[r2SCAN+D3(BJ)] Sr2InBiO6 (strontium indium bismuth oxide) in #12: one-third of the trace of the high-frequency dielectric tensor = 4.766, n_avg (long-wavelength limit, mean over directions) = 2.183
[DFT (PBEsol)] SnHg2TeSSe in #4 (remark: doubtful): one-third of the trace of the high-frequency dielectric tensor = 10.94, n_avg (long-wavelength limit, mean over directions) = 3.307
[DFT (PBEsol)] BeNaAgSiSe4 in I-4: one-third of the trace of the high-frequency dielectric tensor = 6.945, n_avg (long-wavelength limit, mean over directions) = 2.635, birefringence Δn (n_e − n_o) = -0.149
[DFT (PBEsol)] Ca2Zn5O7 in R3m (remark: doubtful): one-third of the trace of the high-frequency dielectric tensor = 4.699, n_avg (long-wavelength limit, mean over directions) = 2.168
[DFT (PBEsol)] LiAgZnBr4 (lithium silver zinc bromide) in #82: one-third of the trace of the high-frequency dielectric tensor = 3.689, n_avg (long-wavelength limit, mean over directions) = 1.921, birefringence Δn (n_e − n_o) = 0.030
[DFT (PBEsol)] Mg2Zn2STe3 in #25 (remark: doubtful): one-third of the trace of the high-frequency dielectric tensor = 6.885, n_avg (long-wavelength limit, mean over directions) = 2.624
[r2SCAN+D3(BJ)] zinc-blende magnesium selenide in #216: one-third of the trace of the high-frequency dielectric tensor = 4.244, n_avg (long-wavelength limit, mean over directions) = 2.060, birefringence Δn (n_e − n_o) = 0.000 [measured: MgSe (phase not stated): refractive index 2.44 (at 589 nm); MgSe (rock salt, Fm-3m): electronic permittivity 5.9]
[r2SCAN meta-GGA] thorium nitride bromide in #129: one-third of the trace of the high-frequency dielectric tensor = 5.383, n_avg (long-wavelength limit, mean over directions) = 2.320, birefringence Δn (n_e − n_o) = -0.245
[DFT (PBEsol)] double perovskite Ba2ScTaO6 in #225: one-third of the trace of the high-frequency dielectric tensor = 5.009, n_avg (long-wavelength limit, mean over directions) = 2.238, birefringence Δn (n_e − n_o) = 0.000
[DFT (PBEsol)] AcAgOSe in P4/nmm (remark: doubtful): one-third of the trace of the high-frequency dielectric tensor = 7.551, n_avg (long-wavelength limit, mean over directions) = 2.748
[r2SCAN+D3(BJ)-ATM] Mg2Cd3O5 in Imm2 (remark: doubtful): one-third of the trace of the high-frequency dielectric tensor = 4.345, n_avg (long-wavelength limit, mean over directions) = 2.084
[r2SCAN meta-GGA] Na2Ca2AsP in #115: one-third of the trace of the high-frequency dielectric tensor = 5.539, n_avg (long-wavelength limit, mean over directions) = 2.353, birefringence Δn (n_e − n_o) = 0.001
[r2SCAN meta-GGA] RbKAuP (rubidium potassium gold phosphide) in #40 (remark: doubtful): one-third of the trace of the high-frequency dielectric tensor = 5.953, n_avg (long-wavelength limit, mean over directions) = 2.440
[AM05] Sr2Li2SSeF2 in P4mm: one-third of the trace of the high-frequency dielectric tensor = 3.972, n_avg (long-wavelength limit, mean over directions) = 1.993, birefringence Δn (n_e − n_o) = -0.118
[HLE16] RbCl2 (rubidium chloride) in #139, lattice parameters set to CsCl2 values: one-third of the trace of the high-frequency dielectric tensor = 2.414, n_avg (long-wavelength limit, mean over directions) = 1.554, birefringence Δn (n_e − n_o) = 0.618
[r2SCAN+D3(BJ)] tristrontium silicate in #140: one-third of the trace of the high-frequency dielectric tensor = 3.274, n_avg (long-wavelength limit, mean over directions) = 1.809, birefringence Δn (n_e − n_o) = -0.003 [measured: Sr3SiO5 (P4/ncc): refractive index 1.795 (at 589 nm, greatest principal value)]
[DFT-LDA] LaLiO2 (lanthanum lithium oxide) in #194: one-third of the trace of the high-frequency dielectric tensor = 3.573, n_avg (long-wavelength limit, mean over directions) = 1.890, birefringence Δn (n_e − n_o) = -0.273
[DFT-LDA] Rb2LiGaF6 (rubidium lithium gallium fluoride) in #225: one-third of the trace of the high-frequency dielectric tensor = 2.299, n_avg (long-wavelength limit, mean over directions) = 1.516, birefringence Δn (n_e − n_o) = 0.000
[r2SCAN+D3(BJ)-ATM] ZnHfO3 (zinc hafnium oxide) in #148: one-third of the trace of the high-frequency dielectric tensor = 4.331, n_avg (long-wavelength limit, mean over directions) = 2.081, birefringence Δn (n_e − n_o) = -0.121
[r2SCAN meta-GGA] Zn3SSeTe in Cm: one-third of the trace of the high-frequency dielectric tensor = 6.633, n_avg (long-wavelength limit, mean over directions) = 2.575
[DFT (PBEsol)] SnSi5C6 in #25 (remark: doubtful): one-third of the trace of the high-frequency dielectric tensor = 7.623, average lattice thermal conductivity at 300 K = 134.2 W/(m·K), average lattice thermal conductivity of the isotopically pure crystal at 300 K = 157.6 W/(m·K), n_avg (long-wavelength limit, mean over directions) = 2.761
[DFT (PBEsol)] Sr2Ca4TeSe2S3 in #5: one-third of the trace of the high-frequency dielectric tensor = 5.602, n_avg (long-wavelength limit, mean over directions) = 2.367
[r2SCAN meta-GGA] Fr2Cs2CuBr3 (francium cesium copper bromide) in #65: one-third of the trace of the high-frequency dielectric tensor = 2.916, n_avg (long-wavelength limit, mean over directions) = 1.708
[DFT-LDA] Ta2O5 in Cmmm, +2.4% biaxial strain in the (010) plane, other dimensions held: one-third of the trace of the high-frequency dielectric tensor = 5.754, n_avg (long-wavelength limit, mean over directions) = 2.399 [measured: unstrained Ta2O5 (phase not stated): electronic permittivity 4.84 (from refractive index squared), refractive index 2.28 (at 400 nm)]